* La₄O₃N (Pm-3m, no. 221): r2SCAN ΔR between polarizations at 633 nm 0 points, mean imaginary relative permittivity ε″ due to interband transitions in the 800–2500 nm range 2.5, ⟨σ_abs⟩/V over the 700–1350 nm band for a small sphere in H₂O 5.3 μm² per μm³, ⟨σ_abs⟩/V over the 400–700 nm band for a small sphere in H₂O 51.7 μm² per μm³
* Mg₂N (R-3m, no. 166): r2SCAN total magnetic moment per atom 0.00 μ_B/atom